Computed values

r2SCAN+rVV10 on rescaled rev-vdW-DF2 geometries run on substitutional Sn atom in the top layer of Ru(10-10) (remark: the same calculation in rev-vdW-DF2 missed its lab check on pure metals) finished: energy to substitute tin for ruthenium, with solid α-tin and solid ruthenium as reservoirs = -1.95 eV, impurity segregation energy, E(this site) − E(same site type 4.6 Å deep) = -2.69 eV
PBE0-D3(BJ)//ωB97X-D3(BJ) run on gaseous nacnac, name: the neutral radical of the N,N'-dimethyl-2,4-pentanediiminato ligand (remark: not checked against measurements) finished: vertical IP = 7.71 eV, adiabatic ionization energy (rearranged cation) = 4.33 eV, E(neutral) − E(anion) with both at the neutral equilibrium geometry = 1.26 eV, anion VDE = 1.81 eV